First-principles data

## film of SrSnO3(010) on tetragonal BaTiO3(100)
r2SCAN+rVV10 results
work of separation per unit area: 3.00 J/m^2
minimum distance across the interface d_min: 1.93 Å
interfacial dipole: -2.69 eV

## film of YCu5(11-21) on TiO2(100) (P42/mnm)
r2SCAN+rVV10 results
remark: this method failed a lab check: work of separation
work of separation per unit area: 1.41 J/m^2